First-principles data

Q: What does r2SCAN ΔSCF on r2SCAN+rVV10 geometries give for an O atom (in C2H6GaO3; bonded to O and C) of the adsorbed product of the step O-GaMe2* + O3 → O-GaMe(OOOMe)* (earlier: GaMe3 binds at O-H and loses Me as CH4) on OH-covered β-Ga2O3(010) (terminal hydroxyl density 5.8 nm⁻², bridging hydroxyl density 5.8 nm⁻²) (θ = 0.73 nm⁻²) (remark: not checked against measurements; the product may have lower forms; less sure, as electrons probably drifted into a level that the hole pulls down)?
A: The O 1s BE shift (reference: O attached to O in O3 vapor) is -2.93 eV and the screening contribution to the O 1s binding energy shift vs. O bonded to O in gaseous O3 is -1.95 eV.

Task: estimate the PBEsol ΔSCF on HSE06 geometries result for an O atom (bonded to 2 Hf at 1.97 to 2.03 Å and 1 Zn at 2.16 Å; 5.2 Å from the defect's centre; 1.3 Å into the amorphous HfO2 from the interface) at an O vacancy with added 2 H (charge +2; 0.4 Å into the amorphous In3GaZn2O8 from the interface) in a stack of amorphous HfO2 on amorphous In3GaZn2O8 (remark: atoms' shifts narrowly missed their lab check; one small model of the interface).
Answer: core-level shift (CLS) of O 1s from its mean binding energy inside the pristine (defect-free) amorphous HfO2 -0.28 eV, O 1s binding energy shift due to initial-state effects, relative to the line averaged over the interior of the amorphous HfO2 before the defect is introduced -0.17 eV and O 1s final-state shift, referenced to the mean peak position in the interior of the pristine amorphous HfO2 -0.11 eV

Task: estimate the PBEsol ΔSCF on HSE06 geometries result for an O atom (bonded to 1 H at 1.00 Å, 1 Hf at 2.22 Å and 2 In at 2.31 to 2.35 Å; bonded to the added H; 0.7 Å into the amorphous In2O3 from the interface) at interstitial H (charge +1; 1.0 Å into the amorphous In2O3 from the interface) in a stack of amorphous In2O3 with an amorphous HfO2 overlayer (remark: atoms' shifts narrowly missed their lab check; one small model of the interface).
Answer: core-level shift (CLS) of O 1s from its mean binding energy inside the pristine (defect-free) amorphous In2O3 1.29 eV, O 1s binding energy shift due to initial-state effects, relative to the line averaged over the interior of the amorphous In2O3 before the defect is introduced 0.57 eV and O 1s final-state shift, referenced to the mean peak position in the interior of the pristine amorphous In2O3 0.72 eV

Task: estimate the HSE06 ΔSCF result for an O atom (bonded to 2 Ge at 1.74 to 1.75 Å with an angle of 135°; 2.6 Å from the defect's centre; 2.8 Å into the amorphous GeO2 from the interface) at an O vacancy (charge 0; 2.6 Å into the amorphous GeO2 from the interface) in a stack of GeO2 on Ge(001) (remark: atoms' shifts narrowly missed their lab check; one small model of the interface).
Answer: O 1s binding energy shift with respect to the same atom without the defect 0.21 eV